Calculated properties

Compound, Symmetry, Case, Method, Remark, Result
hydroxylated wz-ZnO(0001) (5.6 μ-OH nm⁻²), -, "surface Zn atom (bonded to 3 O, and to Cl of the adsorbate; 1.3 Å below the adsorbate-free surface's top heavy atom) beside reacted SiH2Cl2 (split into ClH2Si (on O) and Cl (on Zn)), at a coverage of 0.92/nm²", r2SCAN ΔSCF on r2SCAN+rVV10 geometries, "its lab check passed, but had no case like this; the slab has an unscreened polarization field; other products may be lower", screening component of the substrate-referenced zinc 2p3/2 binding-energy shift 0.09 eV
amorphous Si3N4 with surface NH2 (4.3 nm⁻²) and NH (4.3 nm⁻²), -, "loss peak (mostly the N-H stretch of NH bonded to two Si) in the infrared difference spectrum (after less before, reacting groups only, field normal to the surface, 20 cm-1 line width) of the step N-H* + SiMe3(NMe2) → N-SiMe3* + HNMe2, slab model with a cell area of 1.2 nm²", r2SCAN+rVV10, "not checked against measurements; one small patch, and a learned potential made the glass; the product may have lower forms", "lost infrared intensity, normalised to one cell and quoted for a single line of matching height 2.0 km/mol"
"GaN(10-10) passivated by one NH2 on each outermost Ga and one H on each outermost N, with 6.1 HCl per nm² adsorbed", -, in-plane supercell area: 0.99 nm2, r2SCAN+rVV10, -, "Bader charge state (average net charge) of newly added H attached to 1 N 0.45 e; r(H-N), average bond length for added H atoms bonded to 1 N 1.042 Å"
amorphous HfO2 on amorphous InGaZn4O7, -, "O vacancy with added N (charge -1; 0.9 Å into the amorphous InGaZn4O7 from the interface; nearest its centre are N at 0.0 Å, Ga at 1.9 Å and Zn at 2.0 Å) in a stack", PBEsol on HSE06 geometries, atoms' shifts narrowly missed their lab check; one small model of the interface, defect-induced initial-state ΔEB(O 1s) for one atom at a distance of 3.1 Å from the defect center -0.24 eV; defect-induced initial-state ΔEB(O 1s) for one atom at a distance of 3.2 Å from the defect center -0.06 eV; average initial-state O 1s BE shift due to the defect for 2 atoms 3.3 Å from its center -0.08 eV; defect-induced initial-state ΔEB(Zn 2p) for one atom at a distance of 3.4 Å from the defect center -0.17 eV; defect-induced initial-state ΔEB(O 1s) for one atom at a distance of 3.4 Å from the defect center -0.02 eV; defect-induced initial-state O 1s binding-energy shift for one atom 3.5 Å from the defect center (lower-valued of 2 site types at that distance) -0.12 eV
Si–Ge bond cleavage in Si(GeH3)(OH)F-GeH3 (a cluster model of SiGe) by HF2⁻ in aqueous solution, -, "extra explicit waters: 3, etchant: 1 M, mechanism: associative", LC-ωPBE-D3(BJ)/SMD//B3LYP-D4, this method missed its lab check; the vibrations don't confirm a saddle, ΔG(isolated reactants → transition state 2) for cleavage of the Si–Ge bond at 25 °C 62.9 kJ/mol
CH on CH3C/Ir(111) at a precoverage of 5.8 CH3C/nm², -, periodic surface cell of 1.03 square nanometres, r2SCAN+rVV10//rev-vdW-DF2, the same calculation in rev-vdW-DF2 missed its lab check on clean surfaces, "formation energy relative to CH4(g) and H2(g) 0.81 eV; E_ads − E_ads(clean surface), positive if weaker 0.40 eV"
incoming O atom adsorbed on Mo(110) with 1.8 CH2CHCHCH2 per nm² already on the surface, -, periodic surface cell of 1.12 square nanometres, optB88-vdW//rev-vdW-DF2, the same calculation in rev-vdW-DF2 missed its lab check on clean surfaces; the layer has a lower arrangement that the search missed, "formation energy relative to H2O(g) and H2(g) -2.00 eV; E_ads − E_ads(clean surface), positive if weaker -0.08 eV"
"(OH + H)/Si(100)-(2×1) (one pair per dimer, all OH on one side of the row)", -, "F atom (bonded to Ta; F-Ta 1.90 Å; one of 4 alike) of intact adsorbed TaF5, at a coverage of 0.85/nm²", HSE06 ΔSCF on r2SCAN+rVV10 geometries, "not checked against measurements; the surface is metastable, as it has a lower form", EB(F 1s) minus mean EB of the 5 F bonded to Ta in gaseous TaF5 -3.26 eV
a-InGaZnO (In:Ga:Zn = 1:4:1), -, "Ga atom (bonded to 5 O; 3.86 Å from the defect) at an O vacancy (charge +2; the missing O was bonded to 3 Ga; nearest metals Ga at 1.6 Å, Ga at 2.3 Å, Ga at 3.0 Å, Ga at 3.2 Å and Ga at 3.3 Å)", LAK on r2SCAN geometries, such values missed their lab check; a learned potential made the glass; includes a lasting rearrangement of the glass, nuclear quadrupole coupling constant C_Q of ⁷¹Ga 22.6 MHz
α-cristobalite SiO2(101) with 4.9 single silanols per nm², -, "etch step (*O)SiF3 + HF(g) + H2O(g) → *OH + H2O(g) + SiF4(g) (HF breaking the last Si-O back bond, with H2O as the proton's relay; once the site has reacted with 2 HF), 1.63 nm² cell", ωB97M-V//r2SCAN+rVV10 with a CCSD(T) cluster correction, r2SCAN+rVV10 missed its lab check on barriers, "Ea from the adsorbed state 0.98 eV; transition-state energy relative to the separated reactants -0.15 eV; backward barrier from the adsorbed product state 0.83 eV; maximum energy climb along the path through desorption, from any state to a later one 1.07 eV"
a shorted capacitor of polar (Pca21) Hf0.5Zr0.5O2 (001) between O-ended RuO2(100) electrodes, -, "8 cation planes thick, ordered alloy, rutile RuO2 strained to fit the film, abrupt single-domain model, polarization counted from cubic fluorite, with 1/2 O added for each outermost cation at its top interface, polarized toward the top interface, at the interface that the polarization points away from", r2SCAN+rVV10, not checked against measurements, "interfacial Zr–O contact density (Zr in the film, O in the electrode) 5.0 per nm²; shortest contact distance between film Zr and electrode O atoms 2.19 Å; mean contact distance d(Zr_film–O_electrode) 2.35 Å; interfacial Zr–Ru contact density (Zr in the film, Ru in the electrode) 7.6 per nm²; shortest contact distance between film Zr and electrode Ru atoms 2.97 Å; mean contact distance d(Zr_film–Ru_electrode) 3.39 Å"
"cyclohexa-1,3-diene on the Rh(100) surface", -, "1.82 nm² cell, chd: 1,3-cyclohexadiene", optB88-vdW//rev-vdW-DF2, "not checked against measurements; a forced packing, past saturation", "average chemisorption or physisorption energy per adsorbate at 3.3 per nm², negative if bound -1.59 eV"
[Co(NH2OH)3(H2O)3]²⁺ in aqueous solution, -, "octahedral, quartet, ligand bound by 1 O on N and 2 amine N, protonated at O on N ×2 and amine N; ligand, in any protonation state: hydroxylamine", ωB97M-V/SMD//B3LYP-D4 with no outer waters, -, HOMO level -9.827 eV; E(LUMO) (may correspond to a diffuse state) 0.482 eV; solvation energy ΔE_solv in implicit solvent -866.8 kJ/mol; total dipole moment (COM origin) 7.29 D
"HfO2(001) (monoclinic, clean surface)", -, "F atom (bonded to B) of intact adsorbed BF3, at a coverage of 0.95/nm²", r2SCAN+rVV10, "the surface is metastable, as it has a lower form; partly dissociated, with a bond stretched by over 18%; at best metastable, as a reacted form is lower; a bond of the surface opens", r(F-B) 1.32 Å; z coordinate relative to the highest non-hydrogen atom of the slab without adsorbate 2.3 Å
Ta2N, "P-31m, #162", "Cd diffusion via vacancies, Ta-substitutional, in a pair with V_Ta, rich limits at Δμi = 0 or zero vacancy formation energy, whichever is reached first, without other compounds", RPBE on r2SCAN geometries, the same calculation in r2SCAN missed its lab check; diffusion in real samples may be far faster, activation energy for diffusion including vacancy formation in the tantalum-rich limit 5.56 eV; activation energy for diffusion including vacancy formation in the nitrogen-rich limit 4.39 eV
a-InZnO (In:Zn = 2:1), -, "O atom (bonded to 4 In; 2.72 Å from the defect) at interstitial H (charge -1; as H on metal; nearest metals In at 1.9 Å, In at 2.0 Å, In at 2.2 Å, In at 3.0 Å and Zn at 3.3 Å)", r²SCAN, such values missed their lab check; a learned potential made the glass; usually not the lowest form at this charge; includes a lasting rearrangement of the glass, ¹⁷O C_Q -1.51 MHz; η (EFG) 0.47